crystal & space group & case & theory & remark & result \\
\hline
alpha-aluminum oxide & R$\bar{3}$c & Al interstitial, M$_{tot}$ = 1 μ_B at q = 0, M$_{tot}$ = 0 μ_B at q = -1, metastable state at q = -1 & r²SCAN & - & mass-weighted atomic displacement between the relaxed 0 and -1 charge states 2.31 amu^½ Å; max. atomic displacement, 0/-1 0.27 Å \\
the reaction Co(iPr-amd)2(g) → Co(s) + 3/2 HiPr-amd(g) + 1/2 CH3CH(CH3)NCCH2(g) + 1/2 CH3CN(g) + 1/4 C2H4(g) & - & HiPr-amd: N,N'-diisopropylacetamidine, iPr-amd: N,N'-diisopropylacetamidinate & r²SCAN+rVV10//rev-vdW-DF2 & this method missed its lab check, putting depositions too far uphill & ΔE$_{rxn}$ (electronic) 0.85 eV; thermodynamic driving force as ΔG of reaction at 200 °C, each gas at 1 bar -0.85 eV; thermodynamic driving force as ΔG of reaction at 300 °C, each gas at 1 bar -1.18 eV; thermodynamic driving force as ΔG of reaction at 400 °C, each gas at 1 bar -1.51 eV \\
otherwise H-covered Si(001)-2×1 & - & reaction PH2C(CH3)3(g) → PH2* + C(CH3)3* (dissociative adsorption) at neighbouring atoms of two dimers in one row (bare Si and bare Si), 2.36 nm² cell & r²SCAN+rVV10 & - & ΔZPE_ads before reaction 0.04 eV; zero-point vibrational energy (ZPVE) correction to the reaction energy of the product relative to the separated reactants -0.01 eV \\
hydroxylated, reconstructed tetragonal SrTiO$_{3}$(001) with a SrO termination, twofold Sr-bridging OH and lattice OH, following replacement of 5.0 OH per nm² by Br & - & reaction OH(surface) + HBr(g) → Br(surface) + H2O(g), 1.21 nm² surface cell & RPBE//r²SCAN+rVV10 & not checked against measurements; a rebuilt layer, which a real surface needn't reach & mean energy change of the reaction on going from zero to this coverage -0.85 eV; ΔE$_{r}$ averaged over the coverage interval starting at 3.3 nm⁻² and ending at this coverage -0.61 eV \\
transfer of one chlorine atom from NiCl$_{2}$* to the surface, leaving NiCl*, on Al/Ni-terminated NiAl(110) with Ni preadsorbed at an areal density of 22.4 nm⁻² & - & surface cell area 0.94 nm² & harmonic transition-state theory on RPBE//rev-vdW-DF2 & the surface itself rearranges; the layer rearranges into a higher form than its reference, and a lower one may exist; an adsorbed state may be short-lived; the saddle has no imaginary mode on a rigid slab; the program warned about an electronic state; the saddle is mainly another motion than the bond's breaking & log10 of the rate constant of the forward reaction in s⁻¹ at 200 °C 4.6; log10 of the rate constant of the forward reaction in s⁻¹ at 300 °C 6.0; log10 of the rate constant of the forward reaction in s⁻¹ at 400 °C 6.9 \\
As_Si substitutional defect at the coincidence-site interface of tetragonal-phase MoSi$_{2}$(110) and N-terminated TiN(111) & - & solute on the most open Si site, one per 0.71 nm², 4:9 cell match, 0.1° rotation, TiN strain 0.9% and 0.6% & r²SCAN & not checked against measurements; an idealized interface, with no sites tried inside the TiN & energy of the segregated solute minus that of the solute on a substitutional site in bulk MoSi$_{2}$ -0.93 eV \\
the reaction Ni(CO)4* → Ni(CO)3* + CO* on Ni/Si-terminated NiSi(111) precovered with 3.5 CH3 per nm² & - & 1.16 nm² cell & r²SCAN+rVV10//rev-vdW-DF2 & the same calculation in rev-vdW-DF2 missed its lab check on clean surfaces' barriers; the layer rearranges into a higher form than its reference, and a lower one may exist; it binds differently on the clean surface; the clean surface's value is doubtful & transition-state energy relative to that on the clean surface, both referenced to the gas phase 1.20 eV \\
rhombohedral LaAlO3 & R-3c & Co on Al's site & r²SCAN & - & d$_{NN}$(Co–O) at q = -1 2.02 Å; off-centre displacement of the Co atom at charge -1 0.00 Å; d$_{NN}$(Co–O) at q = -2 2.06 Å; off-centre displacement of the Co atom at charge -2 0.00 Å \\
cubic BAs & F-43m & Mn on B's site, in its lowest form at each charge & r²SCAN & one charge would lose its carrier to a band; not checked against measurements & (+/0) thermodynamic transition level above the valence band edge -0.02 eV; pressure dependence of the (+1/0) level above E$_{V}$, d(E$_{T}$ − E$_{V}$)/dP 4 meV/GPa; pressure derivative of the (+1/0) level depth below the conduction-band minimum -11 meV/GPa \\
product complex of the gas-phase protolysis Pt(MeCp)(CH3)3 + CH3SH → Pt(CH3S)(CH3)3 + MeCpH & - & singlet; MeCpH: 1-methylcyclopentadiene & ωB97X-D3(BJ) & - & r_H–C (bond formed during the reaction) 1.10 Å; Mayer bond order of the H–C bond formed in the reaction 0.92 \\
single Sb adatom at a close-packed step on vicinal Nb(110) & - & - & r²SCAN+rVV10 & not checked against measurements; the slab's magnetism may be an artefact & adatom binding energy at the foot of the step, relative to the free atom (negative if bound) -5.495 eV \\
TaC (tantalum carbide) & Fm$\bar{3}$m & Sn diffusion via vacancies, replacing carbon, with a carbon-site vacancy as its partner & RPBE on r²SCAN geometries & not checked against measurements & solute–vacancy binding enthalpy at 0 K (positive when the pair is bound) 0.27 eV \\
β-Si3N4(0001) with 6.0 NH2 and 6.0 NH per nm² & - & reaction N-H* + Nb(OEt)5 → N-Nb(OEt)4* + EtOH (first ligand exchange), 1.50 nm² cell & RPBE//r²SCAN+rVV10 & not checked against measurements & pre-reaction adsorption energy (negative = energetically favorable) 0.88 eV; overall reaction energy ΔE (isolated reactants → isolated products) 1.04 eV; reaction energy ΔE at the best site sampled, with reactants and products at infinite separation 0.99 eV; ΔE$_{rxn}$ from separated reactants to products still adsorbed on the surface 1.48 eV; volatile by-product desorption energy -0.44 eV \\
a-GaZnO (Ga:Zn = 5:1) & - & O atom (neighbours Ga at 1.89 Å (which has 4 O), Ga at 1.93 Å (4 O), Ga at 1.94 Å (4 O); 2.22 Å from the defect) at an O vacancy (charge +2; the missing O was bonded to 3 Ga; nearest metals Ga at 2.2 Å, Ga at 2.3 Å, Ga at 2.4 Å, Ga at 2.9 Å and Ga at 3.3 Å), convolved with a 1 eV broadening function, energies calibrated on the observed peak of ZnO & r²SCAN with half a core hole & such values missed their lab check; a learned potential made the glass & oxygen K-edge XAS onset (0.25 Mb cross-section threshold) 532.98 eV; center of mass of the O K-edge XAS spectrum between 528 and 548 eV 538.80 eV; energy position of peak 1 of 3 in the O K-edge X-ray absorption near-edge structure 535.2 eV; hν at the 2nd of 3 O K-edge absorption maxima 537.5 eV; E$_{peak}$ (O K-edge absorption, peak 3 of 3) 543.9 eV \\
La segregant at the Al-terminated Mo(110)/α-Al$_{2}$O$_{3}$(0001) coincidence interface & - & solute in place of Mo, 0.4 Å away from the interface plane, areal density one solute per 0.77 nm², 11:4 cell matching, rotation angle 7.1°, Al$_{2}$O$_{3}$ in-plane strains of 2.4% and -3.9% & r²SCAN & not checked against measurements; an idealized interface, with no sites tried inside the Al2O3; the cell's two interfaces act on each other across the thin layer; a lower, rearranged form isn't counted; the solute relaxes over 1 Å off that site & E$_{seg}$ vs. substitutional solute in bulk Mo (E$_{seg}$ < 0: segregation favored) -2.60 eV \\
a-C:H (36 at.% H, C$_{96}$H$_{54}$) & - & reaction C=C + HBr → C(Br)-CH of one molecule with one C=C bond, at one 1.34 Å bond picked as typical, with the attacked C bonded to 1 H and 2 C, and the double bond's other C to 3 C at angles of 114° and 123° to the bond & PBE0-D3(BJ) on r²SCAN+rVV10 geometries & not checked against measurements; the glass is a bond-switching model; other bonds change too; the molecule is no longer intact at the start & pre-reactive complex energy relative to the separated reactants (free molecule and empty glass) 0.22 eV \\
the sublimation Li2(hmds)2(C5H10O)2(s) → Li2(hmds)2(C5H10O)2(g) (C5H10O has SMILES C1CCOCC1) & - & molecular crystal, space group P21/c, 4 formula units per primitive cell & r²SCAN+rVV10//rev-vdW-DF2 & the same calculation in rev-vdW-DF2 missed its lab check on differences between like compounds & E$_{sub}$ (no ZPE or thermal corrections) 153.0 kJ mol⁻¹; enthalpy of sublimation at 298 K, estimated as the static sublimation energy minus 2RT 148.1 kJ mol⁻¹ \\
zinc-blende GaSb & F-43m & Hf on Ga's site, charge +1 & r²SCAN & - & Hf self-force constant (same in all directions) 11.2 eV/Å² \\
[Co(C$_{2}$H$_{6}$NO)(H$_{2}$O)$_{4}$]²⁺ in aqueous solution & - & octahedral, singlet, ligand bound by 1 alcohol O and 1 amine N; ligand, in any protonation state: ethanolamine & ωB97M-V/SMD//B3LYP-D4 with 12 explicit outer waters & - & total outer-water charge (IAO) 0.46 e \\
wurtzite AlN & P63mc & Ca on Al's site next to a vacancy of N, charge +1, spin 1/2, about Cs symmetry, nucleus: Ca with 4 N at 2.19 to 2.87 Å, part of the defect, 3.11 Å from the atom with the most spin & PBEsol on HSE06 geometries & the isotropic part lacks core polarization & isotropic hyperfine coupling constant a$_{iso}$ of ⁴³Ca -48.1 MHz; anisotropic ⁴³Ca hyperfine constant b (A∥ = a + 2b) -6.72 MHz \\
transition state for aqueous cleavage of the Al-O bond in the AlCl2(H2O)-OAl(OH)2(H2O) cluster model of Al2O3 by OH⁻ & - & 3 further explicit waters, etchant at 1 mol/L, hydrolysis; at this point: Al-O breaks & ωB97M-V/SMD//B3LYP-D4 & - & Al(central)–O(leaving) Wiberg index 0.13; IAO atomic charge at the Al centre 1.21 e; charge of the departing O atom in the intrinsic atomic orbital basis -0.93 e \\
F loss from WF$_{6}$* to form WF$_{5}$* and F* on the Si-terminated (112) facet of tetragonal-phase WSi$_{2}$ already carrying 14.5 Si adatoms per nm² & - & surface cell area 1.24 nm² & r²SCAN+rVV10//rev-vdW-DF2 & the same calculation in rev-vdW-DF2 missed its lab check on clean surfaces' barriers; the search may have missed a lower arrangement of the layer; the saddle is mainly another motion than the bond's breaking; the top lies below the separated reactants or products & E$_{a}$,app (from the gas-phase reactant) -0.54 eV \\
Ru (ruthenium) & P6$_{3}$/mmc & ordered alloy with Li substituting for 1 of 16 Ru atoms, charge-neutral Ru$_{15}$Li cell with P$\bar{6}$m2 symmetry, under [0001] uniaxial tensile stress, remaining stresses zero & r²SCAN & run without spin, though a magnetic state lies lower at the highest stress & transverse strain perpendicular to the loading direction and to [2$\bar{1}$$\bar{1}$0] at 15% tensile strain -2.8 %; transverse strain perpendicular to the loading direction and to [2$\bar{1}$$\bar{1}$0] at 17.5% tensile strain -3.1 %; transverse strain perpendicular to the loading direction and to [2$\bar{1}$$\bar{1}$0] at 20% tensile strain -3.6 % \\
(110) surface of germanium with every outermost atom terminated by a single hydrogen atom & - & etch step (*Ge)Ge(OH)3 + H2O(g) + NH3(g) → *GeH + Ge(OH)4(g) + NH3(g) (H2O breaking the last Ge-Ge back bond, with NH3 as the proton's relay; once the site has reacted with 2 H2O), 1.36 nm² surface cell & r²SCAN+rVV10 & this method missed its lab check on barriers; may include the relief of strain in an etched pit & reverse energy barrier ΔE‡ relative to an intermediate 1.21 eV \\
ZnO (zinc oxide) & - & Mg-for-Zn substitution paired with Li at an interstitial site, charge +1, Cs symmetry, local vibrational mode: the 4th highest of 5, in a phonon gap & r²SCAN & its lab check passed, but had no case like this & ²⁴Mg → ²⁶Mg isotope shift of the harmonic frequency (defect Mg atom substituted) -4.8 cm⁻¹ \\
(001)-oriented polar orthorhombic Hf$_{0.5}$Zr$_{0.5}$O$_{2}$ (space group Pca2_1) between short-circuited (110)-oriented tungsten electrodes & - & 8 cation planes thick, ordered alloy, bcc W strained to fit the film, abrupt single-domain model, polarization counted from cubic fluorite, with Hf in place of all the outermost cations at its top interface, polarized toward the top interface, at the interface that the polarization points toward & r²SCAN+rVV10 & not checked against measurements & areal density of O(film)–W(electrode) contacts 8.8 per nm²; smallest interatomic separation between film-side O and electrode-side W 2.03 Å; interatomic distance averaged over O(film)···W(electrode) contacts 2.10 Å; areal density of Hf(film)–W(electrode) contacts 30.3 per nm²; smallest interatomic separation between film-side Hf and electrode-side W 2.82 Å; interatomic distance averaged over Hf(film)···W(electrode) contacts 3.27 Å \\
bare diamond(100), with symmetric dimers (2×1) & - & surface C atom (bonded to 3 C, and to C of the adsorbate; 0.1 Å above the adsorbate-free surface's top heavy atom) beside reacted Hf(NMe2)4 (split into C8H23HfN4 (on C) and H (on C)), coverage 0.99 per nm² & r²SCAN on r²SCAN+rVV10 geometries & other products may be lower & Bader effective charge of carbon in the ground state 0.03 e; Bader charge on C in the core-hole state, including the charge of the hole -0.93 e \\
complexation reaction [Pt(OH)$_{4}$(H$_{2}$O)$_{2}$] + C$_{6}$H$_{5}$N$_{3}$ ⇌ [Pt(C$_{6}$H$_{5}$N$_{3}$)(OH)$_{4}$(H$_{2}$O)] + H$_{2}$O in aqueous medium & - & ligand, in any protonation state: benzotriazole & PBE0-D3(BJ)/SMD//B3LYP-D4 with 12 explicit outer waters & not checked against measurements, and ωB97M-V/SMD's mean absolute error on binding constants is 2.5 log units & log K value for the reaction at 25 °C 7.4 \\
Ga$_{2}$O$_{3}$ in the amorphous phase & - & O atom (bonded to 3 Ga; 3.23 Å from the defect) (the higher in shift of 2 such) at interstitial H (charge -1; as a hydroxyl; nearest metals Ga at 2.4 Å, Ga at 2.6 Å, Ga at 2.6 Å, Ga at 2.7 Å and Ga at 2.8 Å) & r²SCAN & not checked against measurements; a learned potential made the glass; metals trap two of the electrons; includes a lasting rearrangement of the glass; without the cell's charged background, about 0.2 eV higher per unit of positive charge; with the core hole its sign may differ & initial-state oxygen 1s core-electron binding energy minus its mean value in the film without defects -0.31 eV; O 1s binding energy shift without final-state effects, relative to the same atom in the absence of the defect -0.40 eV \\
α-quartz germania & P3$_{1}$21 & Y-for-Ge substitution, charge +2, spin 3/2, about C1 symmetry, nucleus: O with 2 Ge at 1.75 Å, 5.13 Å from the atom with the most spin & HSE & a lower, rearranged state exists; a state with opposed spins is lower; the ground state is unsure & local p-channel spin population (PAW-sphere projection) 0.036 electrons \\
Cu & Fm-3m & free-standing 1.24 nm thick (111) film, 6 atomic layers, with 9 Cl atoms/nm² adsorbed in an ordered layer on the top face & RPBE on rescaled r²SCAN geometries & not checked against measurements; the adsorbed atoms are so close that they probably repel and overlap & E$_{ads}$ per Cl atom (vs. ½ Cl$_{2}$, negative = exothermic, ZPE excluded) -0.57 eV \\
monoclinic hafnia & - & Ca-for-Hf substitution paired with an O monovacancy, charge +1, spin 1/2, on the O site with 3 Hf at a mean 2.08 Å, about C1 symmetry, nucleus: O with 4 Hf at 2.14 to 2.24 Å, 2.71 Å from the atom with the most spin & DD-PBE0 on HSE06 geometries & this charge is never the stable one & a$_{iso}$(¹⁷O) -4.05 MHz; uniaxial hyperfine constant b of the oxygen-17 nucleus (A∥ = a + 2b) -4.03 MHz; oxygen-17 quadrupole coupling constant (QCC) -0.82 MHz; integrated spin magnetization in the atom's Voronoi volume 0.020 electrons \\